compound; system; functional; remark; shortest bond from adsorbate Cl to surface Ge [Å]
atomic Cl adsorbed on Ge(111), with one Cl on each top Ge atom; coverage 0.80 per nm²; r2SCAN+rVV10; "a self-trapped state could be lower; the gap nearly closes, so it's sensitive to the cell and method; a bond of the surface opens"; 2.17